We ran RPBE ΔSCF on r2SCAN+rVV10 geometries on a surface Al atom (bonded to 6 Al, and to Cl and W of the adsorbate; 0.4 Å above the adsorbate-free surface's top heavy atom; one of 2 alike) beside intact adsorbed WCl5 on adsorbate-free Al(111) (at a coverage of 0.91/nm²) (remark: its lab check passed, but had no case like this; may be in another magnetic state) and found that its EB(Al 2p3/2) (EF = 0, calibrated to one experimental line) is 72.77 eV and its aluminum 2p3/2 core-electron binding energy shift (ΔCEBE) from the same level in the substrate is 0.13 eV.

When a surface Al atom (bonded to 3 O, and to C of the adsorbate; 0.3 Å above the adsorbate-free surface's top heavy atom) beside intact adsorbed CF2 on clean (0001) face of Al₂O₃ in the alpha phase (at a coverage of 0.73/nm²) is calculated with HSE06 ΔSCF on r2SCAN+rVV10 geometries (remark: its lab check passed, but had no case like this; its calibration, in a metal, may not carry over; at best metastable, as a reacted form is lower), the binding energy Eb of the aluminum 2p3/2 level with respect to the vacuum level of the surface without adsorbates (calibrated to one measured line) is 78.66 eV.

When a surface Al atom (bonded to 3 N, and to N of the adsorbate; 0.1 Å above the adsorbate-free surface's top heavy atom) beside intact adsorbed SiMe3(NHSiMe3) on clean AlN(10-10) surface (at a coverage of 0.59/nm²) is calculated with PBEsol ΔSCF on r2SCAN+rVV10 geometries (remark: its lab check passed, but had no case like this; its calibration, in a metal, may not carry over; at best metastable, as a reacted form is lower), the binding energy Eb of the aluminum 2p3/2 level with respect to the vacuum level of the surface without adsorbates (calibrated to one measured line) is 77.89 eV.